Calculated properties

When the strontium nickel carbide SrNiC2 (space group No. 76) (temperature: 600, bands: hse06, carriers: electrons, doping: 19) is calculated with strained cells' stresses (r2SCAN), the longitudinal modulus used as AMSET input is 201 GPa. When 6H-gallium(III) phosphide (temperature: 300, bands: hse06, carriers: holes, doping: 19) is calculated with strained cells' stresses (r2SCAN), the longitudinal modulus used as AMSET input is 165 GPa. When alpha-germanium monotelluride (temperature: 900, bands: hse06, carriers: electrons, doping: 19) is calculated with strained cells' stresses (r2SCAN+rVV10), the longitudinal modulus used as AMSET input is 75 GPa. We ran strained cells' stresses (r2SCAN) on Ba3AlN3 (space group P21/c) (temperature: 900, bands: hse06, carriers: holes, doping: 19) and found that its longitudinal modulus used as AMSET input is 97 GPa. When Li2HgGeTe4 (space group No. 121) (temperature: 600, bands: hse06, carriers: electrons, doping: 19) is calculated with strained cells' stresses (r2SCAN), the longitudinal modulus used as AMSET input is 44 GPa. We ran strained cells' stresses (r2SCAN) on LuCu2InTe4 (space group I-4) (temperature: 600, bands: hse06, carriers: holes, doping: 19) and found that its longitudinal modulus used as AMSET input is 66 GPa. We ran strained cells' stresses (r2SCAN+rVV10) on Ba2AgAsTe (space group P63/mmc) (temperature: 300, bands: hse06, carriers: holes, doping: 19) and found that its longitudinal modulus used as AMSET input is 79 GPa. When SnGeTe2 (space group P63mc) is calculated with strained cells' stresses (r2SCAN), the longitudinal modulus used as AMSET input is 37 GPa. We ran strained cells' stresses (r2SCAN+rVV10) on the zirconium tin selenide ZrSn2Se4 (space group No. 55) and found that its longitudinal modulus used as AMSET input is 37 GPa. We ran strained cells' stresses (r2SCAN+rVV10) on GaSbTe (space group No. 62) (temperature: 600, bands: hse06, carriers: electrons, doping: 19) and found that its longitudinal modulus used as AMSET input is 33 GPa. We ran strained cells' stresses (r2SCAN) on the thallium copper hafnium sulfide TlCuHfS3 (space group No. 63) (temperature: 900, bands: hse06, carriers: holes, doping: 19) and found that its longitudinal modulus used as AMSET input is 87 GPa. When the silver zinc gallium telluride AgZn2GaTe4 (space group No. 121) (temperature: 600, bands: hse06, carriers: holes, doping: 19) is calculated with strained cells' stresses (r2SCAN), the longitudinal modulus used as AMSET input is 77 GPa. We ran strained cells' stresses (r2SCAN) on the silver copper scandium telluride AgCuSc2Te4 (space group No. 156) (temperature: 900, bands: hse06, carriers: electrons, doping: 19) and found that its longitudinal modulus used as AMSET input is 82 GPa. When BaSrMgP2 (space group Cmc21) is calculated with strained cells' stresses (r2SCAN+rVV10), the longitudinal modulus used as AMSET input is 76 GPa. We ran strained cells' stresses (r2SCAN) on Cu2Ga2Se3S (space group No. 5) and found that its longitudinal modulus used as AMSET input is 118 GPa. When the potassium lanthanum tin telluride KLaSn3Te5 (space group No. 160) (temperature: 600, bands: hse06, carriers: electrons, doping: 19) is calculated with strained cells' stresses (r2SCAN+rVV10), the longitudinal modulus used as AMSET input is 60 GPa.